Simulation summary

formula, space group, system, method, density of states within about 0.4 eV of the Fermi level [states/eV per atom]
Cr3Si, Pm-3n, "Nb substituting for Si, 1 in 8", GGA-PBEsol, 0.746